PET-OMat-S (machine-learned potential) run on Ga3 In4 P5 Sb2 (R3m, #160) (remark: without LO-TO splitting) finished: ω_max(Γ) = 239 1/cm
GGA-PBEsol run on As1 B2 P1 (P3m1, #156), ε_biax = +2.4% in the (0001) plane, all other strains zero (remark: without LO-TO splitting) finished: ω_max(Γ) = 742 1/cm
PET-OMat-S (machine-learned potential) run on Bi2 Ru1 (Pnnm, #58) (remark: without LO-TO splitting) finished: ω_max(Γ) = 208 1/cm
LDA run on I3 In1 K1 (R3̄, #148) (remark: without LO-TO splitting) finished: ω_max(Γ) = 133 1/cm
MACE-MPA-0 (machine-learned potential) run on Co3 Fe1 Si2 (C2/m, #12) (remark: doubtful; without LO-TO splitting) finished: ω_max(Γ) = 329 1/cm
SevenNet-0 (machine-learned potential) run on Al1 Hf2 Ni4 Zn1 (P3̄m1, #164) (remark: without LO-TO splitting) finished: ω_max(Γ) = 308 1/cm
PET-OMat-S (machine-learned potential) run on N2 Nb1 Zr1 (C2/m, #12) (remark: without LO-TO splitting) finished: ω_max(Γ) = 525 1/cm
r²SCAN run on As1 P3 Sn4 (Pm3̄m, #221) (remark: without LO-TO splitting) finished: ω_max(Γ) = 216 1/cm
SevenNet-0 (machine-learned potential) run on Co1 Ta15 (Cmmm, #65) (remark: without LO-TO splitting) finished: ω_max(Γ) = 163 1/cm
r²SCAN run on Al6 Co5 Pt1 (Cmmm, #65) (remark: doubtful; without LO-TO splitting) finished: ω_max(Γ) = 409 1/cm
PET-OMAD-S+D3(BJ) (machine-learned potential) run on NaCd2InSe4 (I-42m) (remark: without LO-TO splitting) finished: ω_max(Γ) = 224 1/cm
PET-OMat-S (machine-learned potential) run on Mg2HgZnS4 (R3m) (remark: without LO-TO splitting) finished: ω_max(Γ) = 371 1/cm
MACE-MPA-0 (machine-learned potential) run on S7 Se1 Ti2 Zr2 (Cm, #8) (remark: without LO-TO splitting) finished: ω_max(Γ) = 332 1/cm
PET-OMat-S (machine-learned potential) run on B2 Co1 Fe1 (Amm2, #38) (remark: without LO-TO splitting) finished: ω_max(Γ) = 698 1/cm
PET-OMat-S+D3(BJ) (machine-learned potential) run on C₈H₁₈N₂O₄ (C2/m, #12), at 3 GPa (remark: without LO-TO splitting) finished: ω_max(Γ) = 3101 1/cm
SevenNet-0 (machine-learned potential) run on C2 Y3 (R3̄m, #166) (remark: without LO-TO splitting) finished: ω_max(Γ) = 484 1/cm
MACE-MPA-0 (machine-learned potential) run on Al3 As2 P1 (Immm, #71) (remark: without LO-TO splitting) finished: ω_max(Γ) = 250 1/cm
MACE-MPA-0 (machine-learned potential) run on Mo3Pt2Cu3 (R32) (remark: without LO-TO splitting) finished: ω_max(Γ) = 274 1/cm
SevenNet-0 (machine-learned potential) run on Cr1 P2 Ru1 (Pmc2₁, #26) (remark: without LO-TO splitting) finished: ω_max(Γ) = 356 1/cm
PET-OMat-S (machine-learned potential) run on Ag2 Mg1 Se2 Sn1 Te2 (C2, #5) (remark: without LO-TO splitting) finished: ω_max(Γ) = 259 1/cm
SevenNet-0 (machine-learned potential) run on Ag5 Sb1 Sn1 (P4/mmm, #123) (remark: doubtful: it relaxed to a cell whose proportions differ from the given one's by over 8%; without LO-TO splitting) finished: ω_max(Γ) = 126 1/cm
SevenNet-l3i5 (machine-learned potential) run on AuBiF6 (Fm-3m) (remark: without LO-TO splitting) finished: ω_max(Γ) = 380 1/cm
LDA run on Rh1 Ru1 Ti1 Tl1 (F4̄3m, #216) (remark: without LO-TO splitting) finished: ω_max(Γ) = 197 1/cm
PET-OMat-S (machine-learned potential) run on MoRu3NiSi7 (Pmm2) (remark: doubtful: it relaxed to a cell whose proportions differ from the given one's by over 8%; without LO-TO splitting) finished: ω_max(Γ) = 358 1/cm